Calculated properties

crystal & space group & functional & result \\
\hline
Li3Cu2O4 & C2/m, no. 12 & PBE+D3 & density of states within about 0.4 eV of the Fermi level 0.208 states/eV per atom; spin polarisation near the Fermi level 96.54 %; largest spin moment on one atom 0.400 μB \\
ScAl4GaN6 & Cm, no. 8 & PET-OMAD-S (machine-learned potential) & bulk modulus 237 GPa \\